Calculated properties

Q: What does PET-MAD, on structures that it relaxed and DFT didn't give for the Co10Ni3Si30 (0001) surface [R-3m] (remark: on (0001), next to Si)?
A: The activation energy for dissociative chemisorption of H2(g) (ML potential energies and geometries) is 0.69 eV, the H2 dissociation TS energy from a machine-learning potential on structures it optimized is 0.69 eV and the MLIP energy of adjacent coadsorbed H2 fragments (MLIP-relaxed structures) is -0.57 eV.

Q: What does r²SCAN give for CrB-type ZrPt?
A: The ρ is 12.42 g/cm3, the energy above the lowest-energy combination of other phases is -137 meV/atom, the cohesive energy is 6.88 eV per atom and the Fermi-level density of states is 0.38 per eV per atom.

Task: estimate the r2SCAN+rVV10 result for CsY36N36 [P4/mmm].
Answer: ρ 5.15 g/cm3, energy above the lowest-energy combination of other phases 96 meV/atom, cohesive energy 6.43 eV per atom and Fermi-level density of states 0.08 per eV per atom

Q: What does r²SCAN give for delafossite CuCoO2 [R-3m]?
A: The ρ is 6.56 g/cm3 and the cohesive energy is 4.69 eV per atom.